Task: estimate the r2SCAN+rVV10 result for a full inhibitor layer of aniline (bound by aniline → C6H6N* + H*) on bare RuO<sub>2</sub>(110) surface (1.18 nm² supercell, coverage of 1.7 molecules/nm²) (remark: another form of the layer is likelier).
Answer: mean length of the N-Ru bonds to the surface 2.03 Å, mean length of the C-Ru bonds to the surface 2.45 Å, mean Bader charge of a molecule's largest adsorbed fragment -0.24 e and change in the cell's dipole moment from the uninhibited surface (positive if its positive end points outward) 0.72 e Å